1. tetragonal HfZrGe$_2$O$_8$ [I-4]: PBE lattice constant a 4.900 Å, lattice constant c 10.64 Å
2. (100)-oriented tetragonal Zr$_2$Ga surface [I4/mcm], film thickness 13.2 Å: PBEsol mean distance to the nearest neighbour 2.742 Å, distance between the film's outermost nuclei 11.36 Å, shortest distance between two atoms 2.694 Å
3. MoSeTe [Pmma], sheet, 2 layers: HSE06@PBE calculated band gap 1.35 eV
4. zinc-blende GaAs [F-43m], (110) surface, 16.3 Å film: r2SCAN+D3(BJ)+SOC (remark: doubtful: it includes the strain energy of another functional's geometry) surface energy 0.85 J/m² [measured: surface energy = 0.76 J/m² (single crystal, (110) face, double cantilever beam)]
5. (10-10)-oriented trigonal NiAgCu$_2$ surface [P-3m1], film thickness 4.6 Å: PBE density of states within about 0.2 eV of the Fermi level 0.729 states/eV per atom
6. orthorhombic ScTiB$_4$ [Immm]: r2SCAN (remark: doubtful: it includes the strain energy of another functional's geometry) energy of mixing from TiB2 and ScB2 in the P6/mmm structure 21.15 meV/atom
7. hexagonal WMoS$_4$ [P-6m2]: MACE-MPA-0+D3(BJ) (machine-learned potential) shear modulus (Hill average) 41.89 GPa, Young's modulus (Hill average) 105.4 GPa, elastic constant C11 281.5 GPa, elastic constant C12 67.84 GPa, elastic constant C13 15.53 GPa, elastic constant C33 64.80 GPa
8. cubic barium stannate, In substituting for Ba, sublattice concentration 1/8: PBEsol lattice constant a 4.143 Å, mean distance from the doped site to its 12 nearest neighbours 2.884 Å, change in volume per atom 0.587 %
9. (11-20)-oriented rhombohedral MnZnTe$_2$ surface [R3m], film thickness 6.5 Å: PBE (remark: not the ground state; doubtful: it includes the strain energy of another functional's geometry) surface energy 0.36 J/m²
10. rhombohedral Li$_2$TaNbS$_6$ [R3], neutral missing Li atom (site 1 of 2), pure-element reservoirs, 30-atom supercell: MACE-MPA-0 (machine-learned potential) defect formation energy 2.53 eV
11. rhombohedral ZnInAlO$_4$ [R3m]: SevenNet-l3i5 (machine-learned potential) energy of formation -2.04 eV per atom
12. (100)-oriented monoclinic NbW$_2$Si$_6$ surface [C2/m], film thickness 4.0 Å: PBE mean distance to the nearest neighbour 2.437 Å, distance between the film's outermost nuclei 2.815 Å, shortest distance between two atoms 2.301 Å
13. ilmenite-type LiTaO3 [R-3], (0001) surface, 19.3 Å film: HSE06@PBE calculated smallest direct gap 6.348 eV [measured: bulk LiTaO3 (R3c): smallest direct gap = 4.9 eV (298 K)]
14. orthorhombic KLiHfN$_2$ [Pmm2], neutral missing Hf atom, pure-element reservoirs, 30-atom supercell: PBE defect formation energy 10.11 eV
15. (11-20)-oriented trigonal CdZnTe$_2$ surface [P3m1], film thickness 6.8 Å: PBE electron affinity 3.57 eV
16. (010)-oriented orthorhombic NbTiO$_4$ surface [Cmmm], film thickness 10.2 Å: r2SCAN work function 4.10 eV